DFT results

With HISS, we obtain for an S vacancy with added 2 H near the interface of amorphous SiO2 on monolayer MoS2 (1.5 Å into the monolayer MoS2 from interface 1) (remark: one site in one model; one charge is only metastable; includes a wider rearrangement of the stack; the same calculation in HSE06 missed its lab check) an E_t − E_V (-1/-2, ML MoS2) of 2.57 eV.
With HISS, we obtain for sulfur on the oxygen site near the a-HfO2/1L-MoS2 interface (1.4 Å from interface 2 in a-HfO2, coordinated by 3 Hf) (remark: one site in one model; a metastable level in HSE06; includes a wider rearrangement of the stack; the same calculation in HSE06 missed its lab check) an E_t − E_V (+1/0, ML MoS2) of 0.83 eV.